Within optB88-vdW//r2SCAN+rVV10, the reaction O-H* + MoO2Cl2 → O-MoO2Cl* + HCl at a full inhibitor layer of chlorotrimethylsilane (bound by SiMe3Cl + H* → SiC3H9* + HCl; 2.7 per nm²), less one molecule per cell, on amorphous Al2O3 with 7.2 OH per nm² (1.11 nm² cell) (remark: not checked against measurements; one patch of a glass that a learned potential made; the slab has a lower form) is found to have an apparent barrier (transition state vs. separated reactants) of -0.09 eV, an Ea from the adsorbed state of 1.08 eV, a ΔE_rxn (separated reactants → adsorbed products) of -0.74 eV and an overall reaction energy, separated reactants to separated products of -0.31 eV.
Within optB88-vdW//r2SCAN+rVV10, the reaction O-[C3H9Si]* + MoOF4 → O-MoOF3* + [C3H9Si]F at a full inhibitor layer of (dimethylamino)trimethylsilane (bound by SiMe3(NMe2) + H* → SiC3H9* + C2H7N; 2.8 per nm²) on OH-terminated amorphous SiO2 (4.1 OH nm⁻²) (1.45 nm² cell) (remark: not checked against measurements; an unconfirmed saddle; one patch of a glass that a learned potential made; the slab has a lower form) is found to have an apparent barrier (transition state vs. separated reactants) of 0.58 eV and an Ea from the adsorbed state of 1.15 eV.
The reaction [C5H7O2]* + WCl5 → Cl* + [C5H7O2]WCl4 at a full inhibitor layer of acetylacetone (enol) (bound by Hacac + NH2* → C5H7O2* + NH3; 3.4 per nm²) on amorphous Si3N4 with 4.3 NH2 and 4.3 NH per 100 Å² of surface (1.16 nm² cell) was studied in HSE06-D3(BJ)//r2SCAN+rVV10 (remark: not checked against measurements; a higher saddle may lie on the way; from a constrained structure, not a true saddle; its edge-sharing tetrahedra may be unusually reactive; one patch of a glass that a learned potential made; the slab has a lower form), where its apparent barrier (transition state vs. separated reactants) equals 2.74 eV and its Ea from the adsorbed state equals 4.40 eV.
Within optB88-vdW//r2SCAN+rVV10, the reaction HfCl4 → HfCl3* + Cl* at a full inhibitor layer of N,N-dimethylaniline (bound by PhNMe2 → C8H10N* + ½ H2; 1.9 per nm²), less one molecule per cell, on Ru (0001), bare (1.57 nm² cell) (remark: not checked against measurements; from a constrained structure, not a true saddle) is found to have an apparent barrier (transition state vs. separated reactants) of -2.74 eV, an Ea from the adsorbed state of 0.09 eV and a change in transition-state energy due to the inhibitor (inhibited − uninhibited, most favorable site on each) of -0.49 eV.
The reaction Ta(NMe2)5 → Ta(NMe2)4* + NMe2* (Ta(NMe2)5 = pentakis(dimethylamido)tantalum) at a full inhibitor layer of aniline (bound by aniline → C6H6N* + ½ H2; 2.0 per nm²) on W (110), bare (1.48 nm² cell) was studied in optB88-vdW//r2SCAN+rVV10 (remark: not checked against measurements), where its apparent barrier (transition state vs. separated reactants) equals 0.51 eV, its Ea from the adsorbed state equals 1.78 eV and its change in transition-state energy due to the inhibitor (inhibited − uninhibited, most favorable site on each) equals 2.46 eV.
The reaction Mo(CO)6 → Mo(CO)5* + CO* at a full inhibitor layer of C6H6 (bound by C6H6 → C6H5* + ½ H2; 2.6 per nm²) on Mo (110), bare (1.54 nm² cell) was studied in rev-vdW-DF2//r2SCAN+rVV10 (remark: not checked against measurements; the inhibitors move aside, over an unknown barrier; the top may be a constrained point on the way into the layer), where its apparent barrier (transition state vs. separated reactants) equals 0.43 eV and its change in transition-state energy due to the inhibitor (inhibited − uninhibited, most favorable site on each) equals 5.05 eV.
Within rev-vdW-DF2//r2SCAN+rVV10, the reaction O-[C5H13O2Si]* + MoO2Cl2 → O-MoOCl2(O[C5H13O2Si])* at a full inhibitor layer of trimethoxy(propyl)silane (bound by Si(nPr)(OMe)3 + H* → SiC5H13O2* + CH4O; 2.5 per nm²) on OH-terminated amorphous HfO2 (6.7 OH nm⁻²) (1.19 nm² cell) (remark: not checked against measurements; an unconfirmed saddle; one patch of a glass that a learned potential made) is found to have an apparent barrier (transition state vs. separated reactants) of 0.84 eV and an Ea from the adsorbed state of 1.18 eV.